DFT results

an N vacancy with added H near the interface of Si3N4 on the polar faces of GaN, 5.1 Å into the amorphous Si3N4 from interface 1, the Ga face, (0001), of GaN against Si3N4
functional: HSE06
remark: one site in one model; the passivant doesn't stay bonded at the defect; its rebonding leaves an atom further out short of a bond; its depth differs with its charge; this method missed its lab check
isotropic Si-29 hyperfine coupling of the atom with the most spin (charge state +1): -477.0 MHz